DFT results

Crystal	Method	Remark	Activation barrier from the separately adsorbed reactants [eV]
reaction Mo((CH3)3CN)* + O* → Mo(CH3C(CH2)(CH3)N)* + OH* on Mo(321)	RPBE//rev-vdW-DF2	-	1.97
conversion of adsorbed CHC(O)CHCC(C)CC and adsorbed oxygen into adsorbed CCC(C)CCHC(C)O and adsorbed OH on Ru(10-11)	r²SCAN+rVV10//rev-vdW-DF2	the same calculation in rev-vdW-DF2 missed its lab check	1.79